- CsHP2MoO9 (P21/c): HSE06 hybrid DFT theoretical minimum direct energy gap 4.874 eV, arithmetic mean of the Voigt and Reuss shear moduli 10.53 GPa, modulus of elasticity (Hill average) 26.62 GPa, Hill-averaged Poisson ratio 0.264, polycrystalline longitudinal elastic wave velocity v_l 3.215 km s⁻¹, shear sound speed (polycrystalline) 1.821 km s⁻¹
- C6H12N3OP (R3m, no. 160), at a pressure of 2 GPa: HSE12s theoretical minimum direct energy gap 5.779 eV, m_h* (harmonic average over directions) 1.819 m₀
- LiAgC2 (P-6m2), -1.5% biaxial strain in the (0001) plane: HSE06 hybrid DFT theoretical minimum direct energy gap 3.362 eV, m_h* (harmonic average over directions) 1.206 m₀, strain energy E_s 1.582 meV atom⁻¹, half-trace of the in-plane stress tensor (compression negative) -0.858 GPa
- Al4 As1 P3 (R3m, no. 160): HSE06 hybrid DFT theoretical minimum direct energy gap 3.014 eV, m_h* (harmonic average over directions) 0.349 m₀
- Cr1 F6 Ni1 (R-3, no. 148), -2% biaxial strain parallel to (0001): r2SCAN0 theoretical minimum direct energy gap 3.799 eV, maximum atom-resolved spin moment 1.832 Bohr magnetons, strain energy E_s 1.408 meV atom⁻¹, half-trace of the in-plane stress tensor (compression negative) -1.029 GPa
- La6 O12 W1 (R-3, no. 148): r2SCAN0 theoretical minimum direct energy gap 5.689 eV
- Ca3 Lu1 N1 P2 (Immm, no. 71): HSEsol theoretical minimum direct energy gap 1.462 eV
- Br6 Ca1 Pb1 Tl2 (Fm-3m, no. 225): rSCAN theoretical minimum direct energy gap 3.452 eV
- C12H14N4O6Hg (P-1, no. 2): evGW0@r2SCAN theoretical minimum direct energy gap 5.158 eV
- bismuth telluride chloride, two-dimensional (2D) nanosheet: HSE06 hybrid DFT theoretical minimum direct energy gap 2.493 eV
- In2 S1 Se1 (P-6m2, no. 187): MS2 theoretical minimum direct energy gap 0.924 eV
- C1 F1 Sr1 (C2/m, no. 12), -1.5% biaxial strain parallel to (001): DFT (PBEsol) theoretical minimum direct energy gap 3.659 eV
- HfZrSn2S4Se4 (C2/m): HSE06 hybrid DFT theoretical minimum direct energy gap 0.770 eV
- Fe2 Mg1 O9 Sr3 (P-3m1, no. 164), -3% biaxial strain parallel to (0001): DFT (PBEsol) theoretical minimum direct energy gap 0.599 eV
- NaBa2O6Br (Fm-3m), on the lattice of NaBa2O6I: rSCAN theoretical minimum direct energy gap 1.270 eV
- Ba1 O8 S2 Zn1 (P-3, no. 147): RS-DDH theoretical minimum direct energy gap 9.298 eV